First-principles data

According to HISS, a substitutional Ti impurity at the Sc site (TiSc) in GaInN₃Sc in P-3m1 (1 of 8 replaced) has a theoretical HOMO-LUMO gap of 2.054 eV, a total magnetization of the cell of 1 Bohr magnetons and a max. atomic spin moment ms of 0.784 Bohr magnetons.
At the vdW-DF2 level, neutral antisite As on the Sb sublattice (AsSb) (next to 3 Al and 1 In) in Al₂AsIn₂Sb₃ in P1 (32 atoms per supercell) shows a theoretical HOMO-LUMO gap of 0.000 eV.
At the DFT-LDA level, a neutral Se-on-S antisite (site 2 of 3) in Pb4S3Se in P2/m (32-atom cell) shows a theoretical HOMO-LUMO gap of 0.161 eV.
At the r2SCAN+rVV10 level, a substitutional P impurity at the Ge site (PGe) (site 1 of 8) in Ge₈Si₃Sn in P3m1 (1 of 32 replaced) (remark: doubtful: the moment doesn't fit the electron count, so bands are partly filled on this k-mesh) shows a theoretical HOMO-LUMO gap of 0.000 eV.
According to HSE06 hybrid DFT, a substitutional As impurity at the Si site (AsSi) in Mn₂SiW in P4/mmm (1 of 8 replaced) has a theoretical HOMO-LUMO gap of 0.000 eV.
At the MS-B86bl level, CdCu₂GeSe₂Te₂ in C2 shows a theoretical HOMO-LUMO gap of 0.026 eV.
At the HSE06 hybrid DFT level, Zn substituting for As (8-fold site) in NbAs2 in C2/m (1 in 24) shows a theoretical HOMO-LUMO gap of 0.000 eV.
According to DFT-LDA, Cd₇Se₆Te in R3m has a theoretical HOMO-LUMO gap of 0.000 eV.
At the HSE06 hybrid DFT level, a neutral Sn-on-Zr antisite in ZrRu2Sn in P4/mmm (32-atom cell) shows a theoretical HOMO-LUMO gap of 0.043 eV.
According to DD-r2SCANH, a substitutional Mo impurity at the Mg site (Mo_Mg) in MgO₃V in Cmcm (16.7% Mo-doped) has a theoretical HOMO-LUMO gap of 2.045 eV, a total magnetization of the cell of 8 Bohr magnetons and a max. atomic spin moment ms of 2.042 Bohr magnetons.
According to DFT (PBEsol), a substitutional Bi impurity at the Cd site (BiCd) in cinnabar-type cadmium(II) telluride in P3₁21 (1 of 12 replaced) has a theoretical HOMO-LUMO gap of 0.000 eV.
At the evGW0@r2SCAN level, a substitutional Bi impurity at the Zn site (BiZn) in B₃KO₆Zn in P-1 (1 of 4 replaced) shows a theoretical HOMO-LUMO gap of 3.773 eV.
According to HSE06 hybrid DFT, Ti substituting for La in LaVO4 in P21/c (1 in 4) has a theoretical HOMO-LUMO gap of 2.364 eV, a total magnetization of the cell of 1 Bohr magnetons and a max. atomic spin moment ms of 0.750 Bohr magnetons.
According to r2SCAN+D4, In2BiSbTe4 in P2/m has a theoretical HOMO-LUMO gap of 0.000 eV.
At the HSE06 hybrid DFT level, a neutral H interstitial defect (Hᵢ) in CuF₆Rh in R-3 (32 atoms per supercell) shows a theoretical HOMO-LUMO gap of 0.000 eV, a total magnetization of the cell of 7 Bohr magnetons and a max. atomic spin moment ms of 1.096 Bohr magnetons.
According to SG4, CdHg₃Se₄ in Pmn2₁ has a theoretical HOMO-LUMO gap of 0.000 eV.
According to OFR2, a substitutional Co impurity at the P site (CoP) in wurtzite-derived Mg₂N₃P (8.33% Co-doped) has a theoretical HOMO-LUMO gap of 0.949 eV.
At the HSE06 hybrid DFT level, Cd2Al7GeAs8S2 in R3m (middle pair) shows a theoretical HOMO-LUMO gap of 0.000 eV.
According to r2SCAN50, a neutral Xe interstitial defect (Xeᵢ) in Cu₂HfSSe₂ in P-1 (24 atoms per supercell) has a theoretical HOMO-LUMO gap of 2.734 eV.
According to HSE06 hybrid DFT, a substitutional Sb impurity at the Te site (SbTe) (site 3 of 4) in CdHg₂Te₃ in Pmm2 (8.33% Sb-doped) has a theoretical HOMO-LUMO gap of 0.000 eV.
According to rMS-RPBEl, a substitutional Sb impurity at the Se site (SbSe) (site 7 of 7) in GeSSe₇Sn₃ in P3m1 (1 of 28 replaced) has a theoretical HOMO-LUMO gap of 0.000 eV.
According to r2SCAN meta-GGA, the neutral Al vacancy (VAl) in Al₃Np in Pm-3m (32 atoms per supercell) has a theoretical HOMO-LUMO gap of 0.000 eV.
According to WC, NiO₆PtSr₂ in R-3 has a theoretical HOMO-LUMO gap of 0.034 eV.
At the HSE06 hybrid DFT level, a neutral W self-interstitial (Wᵢ) in calcium wolframate in C2/c (24 atoms per supercell) shows a theoretical HOMO-LUMO gap of 2.179 eV.
According to HSE06 hybrid DFT, a neutral Ir vacancy in ZrTiFe2Ir2Al2 in P-4m2 (32-atom cell) (remark: doubtful: a missing or small moment may come from starting with too little spin, or none) has a theoretical HOMO-LUMO gap of 0.000 eV.
At the HSE06+D3(BJ) level, a substitutional Sb impurity at the Te site (SbTe) (site 2 of 2) in BiBr₄Te₂ in P-1 (1 of 8 replaced) shows a theoretical HOMO-LUMO gap of 0.841 eV, a total magnetization of the cell of 1 Bohr magnetons and a max. atomic spin moment ms of 0.329 Bohr magnetons.
According to HSE06 hybrid DFT, C substituting for N (site 3 of 4) in Sc6InN7 in I4/mmm (7.14% C) (remark: doubtful: the cell isn't fully relaxed) has a theoretical HOMO-LUMO gap of 0.000 eV.
At the AM05 level, a substitutional Lu impurity at the Sn site (LuSn) in kesterite-type copper zinc tin sulphide (1 of 4 replaced) shows a theoretical HOMO-LUMO gap of 0.000 eV.
At the DFT-LDA level, a substitutional Mn impurity at the Sc site (MnSc) in C₃Sc₄ in I-43d (1 of 16 replaced) shows a theoretical HOMO-LUMO gap of 0.000 eV.
According to DFT (PBEsol), a substitutional Sn impurity at the Al site (SnAl) (site 2 of 3) in Al₃AsGa₅Sb₇ in Pmm2 (1 of 6 replaced) has a theoretical HOMO-LUMO gap of 0.000 eV.
According to HSE06 hybrid DFT, FeO₆Rb₂Se₂ in R-3m has a theoretical HOMO-LUMO gap of 3.808 eV and a max. atomic spin moment ms of 3.645 Bohr magnetons.
According to r2SCAN meta-GGA, a substitutional Ni impurity at the Re site (NiRe) in ReSTe in I-4m2 (1 of 8 replaced) has a theoretical HOMO-LUMO gap of 0.000 eV.